1. AlKH4 in P3221: r²SCAN net magnetic moment 0.0 μB per atom